Computed values

According to r2SCAN meta-GGA, Ba2 Nb1 O6 Sc1 (P-3m1) has a formation energy of -3.4 eV/atom. According to r²SCANh, Ba1 Li2 P2 Sr1 (P-3m1) has a formation energy of -1.2 eV/atom. At the DFT (PBE) level, ordered MgTe0.5S0.5 (Pna21) shows a formation energy of -1.1 eV/atom. According to r2SCAN meta-GGA, As1 Hf1 Os1 (Pnma) has a formation energy of -0.6 eV/atom. According to HSE06+D3, Bi2 S3 (R-3m) has a formation energy of -0.4 eV/atom. As measured, Bi2 S3 (Pnma) has a formation enthalpy of -143 kJ/mol (298 K). At the r²SCAN+rVV10 level, CoPt4SnSe12 (C2/m) shows a formation energy of -0.4 eV/atom. At the r²SCAN+U level, Fe3 Li2 Mo1 O6 (Cm) shows a formation energy of -1.8 eV/atom. At the r²SCAN+D4 level, As1 Br2 H1 (P21) shows a formation energy of -0.3 eV/atom. According to r²SCAN+U, F2 O1 Ti1 (P3121) has a formation energy of -3.5 eV/atom. At the HSE06 hybrid DFT level, LiBaSb (P63/mmc) shows a formation energy of -1.1 eV/atom. According to r²SCAN+rVV10, CsBiTe2 (P63/mmc) has a formation energy of -0.7 eV/atom. According to r2SCAN meta-GGA, As1 Ni1 Sc2 (P21/m) has a formation energy of -1.0 eV/atom. At the r²SCAN+D3 level, S1 Se1 Zr1 (Pnma) shows a formation energy of -1.7 eV/atom. At the r²SCAN+U+rVV10 level, Br4 Mo1 Rb1 (P4/mmm) shows a formation energy of -1.1 eV/atom. According to r²SCAN+rVV10, Co1 Cs1 O6 Pb2 (P-31m) has a formation energy of -1.3 eV/atom. According to DFT (PBE), CoScO3 perovskite has a formation energy of -2.2 eV/atom. At the r2SCAN meta-GGA level, Cr1 Te3 Tl3 (P63/m) shows a formation energy of -0.3 eV/atom. At the DFT (PBE) level, ordered Cs0.5Li0.5Au (I-4m2) shows a formation energy of -0.2 eV/atom. According to r²SCAN+rVV10, Eu1 O3 S2 (C2/m) has a formation energy of -1.9 eV/atom. At the r²SCAN+U+rVV10 level, Ca1 Cl4 Mn1 (I41/a) shows a formation energy of -2.1 eV/atom. At the r2SCAN meta-GGA level, Cs2 Fe1 Ga1 S4 (C2/m) shows a formation energy of -1.1 eV/atom. At the r2SCAN meta-GGA level, Ba1 Zn8 (Fm-3m) shows a formation energy of -0.1 eV/atom. According to r²SCAN+U, Cl3 W1 (Pm-3m) has a formation energy of -0.8 eV/atom. At the DFT (PBE) level, B4 Eu1 Mo2 Si2 (Immm) shows a formation energy of -0.3 eV/atom.